{"compound": "intermetallic BaAgAu2Ga2", "space_group": "P-3m1", "method": "r²SCAN", "principal EFG component Vzz at the Au site [×10²¹ V/m²]": 7.77, "EFG asymmetry parameter η at the Au site": 0.00, "magnitude of the Au quadrupole coupling constant [MHz]": 103, "highest nuclear quadrupole resonance frequency of gold [MHz]": 51.4}
{"compound": "SrHgBe2F8 (strontium mercury beryllium fluoride)", "space_group": "C2/m", "method": "r²SCAN", "principal EFG component Vzz at the Hg site [×10²¹ V/m²]": -20.1, "EFG asymmetry parameter η at the Hg site": 0.66}
{"compound": "FePd2Pt6", "space_group": "P42/mnm", "method": "r²SCAN", "principal EFG component Vzz at the Fe site [×10²¹ V/m²]": -0.54, "principal EFG component Vzz at the Pd site [×10²¹ V/m²]": -0.66, "magnitude of the Pd quadrupole coupling constant [MHz]": 10.5, "highest nuclear quadrupole resonance frequency of palladium [MHz]": 3.12}
{"compound": "La2AuAl2", "space_group": "C2/m", "method": "r²SCAN", "principal EFG component Vzz at the Au site [×10²¹ V/m²]": 14.5, "EFG asymmetry parameter η at the Au site": 0.42, "magnitude of the Au quadrupole coupling constant [MHz]": 192, "highest nuclear quadrupole resonance frequency of gold [MHz]": 98.6}
{"compound": "HgCd(CO3)2", "space_group": "C2/c", "method": "r²SCAN", "principal EFG component Vzz at the C site [×10²¹ V/m²]": 3.25}
{"compound": "Y2HfIr4Si3", "space_group": "P-4m2", "method": "r²SCAN", "principal EFG component Vzz at the Hf site [×10²¹ V/m²]": 8.60, "magnitude of the Hf quadrupole coupling constant [MHz]": 701, "highest nuclear quadrupole resonance frequency of hafnium [MHz]": 150}
{"compound": "intermetallic PtAu2Sn2Bi2", "space_group": "C2/m", "method": "r²SCAN", "principal EFG component Vzz at the Pt site [×10²¹ V/m²]": -13.0, "EFG asymmetry parameter η at the Pt site": 0.82, "principal EFG component Vzz at the Au site [×10²¹ V/m²]": 9.17, "EFG asymmetry parameter η at the Au site": 0.15, "magnitude of the Au quadrupole coupling constant [MHz]": 121, "highest nuclear quadrupole resonance frequency of gold [MHz]": 60.9}
{"compound": "intermetallic FeCo2Pt", "space_group": "I4/mmm", "method": "r²SCAN", "principal EFG component Vzz at the Co site [×10²¹ V/m²]": -0.99, "magnitude of the Co quadrupole coupling constant [MHz]": 10.1, "highest nuclear quadrupole resonance frequency of cobalt [MHz]": 2.16}
{"compound": "Ni3Ir", "space_group": "Imm2", "method": "r²SCAN", "principal EFG component Vzz at the Ir site [×10²¹ V/m²]": -4.36, "EFG asymmetry parameter η at the Ir site": 0.92, "magnitude of the Ir quadrupole coupling constant [MHz]": 86.0, "highest nuclear quadrupole resonance frequency of iridium [MHz]": 48.7}
{"compound": "Y6AuTe2 (yttrium gold telluride)", "space_group": "Pnma", "method": "r2SCAN+rVV10", "principal EFG component Vzz at the Au site [×10²¹ V/m²]": 23.2, "EFG asymmetry parameter η at the Au site": 0.29, "magnitude of the Au quadrupole coupling constant [MHz]": 307, "highest nuclear quadrupole resonance frequency of gold [MHz]": 156}
{"compound": "La6Au2C (lanthanum gold carbide)", "space_group": "P2_1/c", "method": "r²SCAN", "principal EFG component Vzz at the Au site [×10²¹ V/m²]": 19.1, "EFG asymmetry parameter η at the Au site": 0.32, "magnitude of the Au quadrupole coupling constant [MHz]": 253, "highest nuclear quadrupole resonance frequency of gold [MHz]": 129}
{"compound": "SrPt2AlSi", "space_group": "I-4m2", "method": "r²SCAN", "principal EFG component Vzz at the Pt site [×10²¹ V/m²]": 10.3, "EFG asymmetry parameter η at the Pt site": 0.24}
{"compound": "Na2Li3IrO6 (sodium lithium iridium oxide)", "space_group": "C2/m", "method": "r²SCAN", "principal EFG component Vzz at the Ir site [×10²¹ V/m²]": 9.29, "EFG asymmetry parameter η at the Ir site": 0.05}
{"compound": "intermetallic Au2MnSn", "space_group": "P4/mmm", "method": "r²SCAN", "principal EFG component Vzz at the Au site [×10²¹ V/m²]": -10.9, "EFG asymmetry parameter η at the Au site": 0.00, "magnitude of the Au quadrupole coupling constant [MHz]": 144, "highest nuclear quadrupole resonance frequency of gold [MHz]": 72.0}
{"compound": "Nb4AuGaC2 (niobium gold gallium carbide)", "space_group": "P-6m2", "method": "r²SCAN", "principal EFG component Vzz at the Au site [×10²¹ V/m²]": -33.9, "EFG asymmetry parameter η at the Au site": 0.00, "magnitude of the Au quadrupole coupling constant [MHz]": 449, "highest nuclear quadrupole resonance frequency of gold [MHz]": 225}
{"compound": "intermetallic HfPtZn", "space_group": "P-62m", "method": "r²SCAN", "principal EFG component Vzz at the Hf site [×10²¹ V/m²]": -8.69, "EFG asymmetry parameter η at the Hf site": 0.74, "magnitude of the Hf quadrupole coupling constant [MHz]": 708}